## diffusion of the pair of substitutional S and a vacancy on Co sites along the Σ11 (113)[1-10] symmetric tilt grain boundary in fluorite CoSi2
RPBE results
remark: not checked against measurements; not relaxed in its magnetic state
defect segregation energy, E_seg, from the CoSi2 bulk to the boundary (negative for attraction): -2.16 eV